Computed values

r²SCAN run on Ga4RhZn (I4/mcm, #140) finished: Ga 4p electron count per atom (filled states) = 2.1, centre of gravity of the occupied Ga 4p states with respect to the Fermi energy = -3.78 eV
r²SCAN run on KIrCl2F4 (P42/mcm) finished: K 3p electron count per atom (filled states) = 6.0, centre of gravity of the occupied K 3p states with respect to the top of the valence band = -11.75 eV, Ir 5d electron count per atom (filled states) = 6.3, centre of gravity of the occupied Ir 5d states with respect to the top of the valence band = -4.37 eV, Cl 3p electron count per atom (filled states) = 5.3, centre of gravity of the occupied Cl 3p states with respect to the top of the valence band = -2.29 eV
r²SCAN run on CrGeMnRu (F-43m, #216) finished: Cr 3d electron count per atom (filled states) = 5.1, centre of gravity of the occupied Cr 3d states with respect to the Fermi energy = -2.44 eV, Mn 3d electron count per atom (filled states) = 5.6, centre of gravity of the occupied Mn 3d states with respect to the Fermi energy = -2.88 eV, Ru 4d electron count per atom (filled states) = 7.6, centre of gravity of the occupied Ru 4d states with respect to the Fermi energy = -2.71 eV
r²SCAN run on Ba6O18PtTi5 (P3m1, #156) finished: Ba 5p electron count per atom (filled states) = 5.9, centre of gravity of the occupied Ba 5p states with respect to the top of the valence band = -10.86 eV, Pt 5d electron count per atom (filled states) = 7.6, centre of gravity of the occupied Pt 5d states with respect to the top of the valence band = -3.75 eV, Ti 3d electron count per atom (filled states) = 2.0, centre of gravity of the occupied Ti 3d states with respect to the top of the valence band = -3.42 eV
r2SCAN+rVV10 run on Cl6CsHg2Rb (C2/c, #15) finished: Cl 3p electron count per atom (filled states) = 5.6, centre of gravity of the occupied Cl 3p states with respect to the top of the valence band = -1.15 eV
r²SCAN run on Fe2PSi (Pmc21, #26) finished: Fe 3d electron count per atom (filled states) = 7.0, centre of gravity of the occupied Fe 3d states with respect to the Fermi energy = -2.34 eV, Si 3p electron count per atom (filled states) = 2.8, centre of gravity of the occupied Si 3p states with respect to the Fermi energy = -4.20 eV, P 3p electron count per atom (filled states) = 3.6, centre of gravity of the occupied P 3p states with respect to the Fermi energy = -5.02 eV
r²SCAN run on PdZn2Zr3 (P4/mmm, #123) finished: Zr 4d electron count per atom (filled states) = 3.3, centre of gravity of the occupied Zr 4d states with respect to the Fermi energy = -2.00 eV, Pd 4d electron count per atom (filled states) = 9.2, centre of gravity of the occupied Pd 4d states with respect to the Fermi energy = -3.85 eV, Zn 3d electron count per atom (filled states) = 9.9, centre of gravity of the occupied Zn 3d states with respect to the Fermi energy = -7.41 eV
r2SCAN+rVV10 run on C6H4Cl2N2NiS (Pmma, #51) finished: H 1s electron count per atom (filled states) = 0.7, centre of gravity of the occupied H 1s states with respect to the top of the valence band = -5.85 eV, S 3p electron count per atom (filled states) = 3.1, centre of gravity of the occupied S 3p states with respect to the top of the valence band = -4.77 eV, Cl 3p electron count per atom (filled states) = 5.6, centre of gravity of the occupied Cl 3p states with respect to the top of the valence band = -2.28 eV